r²SCAN gives B2 HfRu (space group Pm-3m, cubic) an E_coh of 7.19 eV atom⁻¹.